Calculated properties

compound & symmetry & case & theory & result \\
\hline
orthorhombic ordered Cs2CaCl2I0.5Br1.5 & Amm2, no. 38 & - & DFT (PBEsol) & volume per atom 37.2 Å³ per atom \\
MnAl & Pm-3m & (110) surface, 18.5 Å film & DFT (PBEsol) & electron work function 4.72 eV \\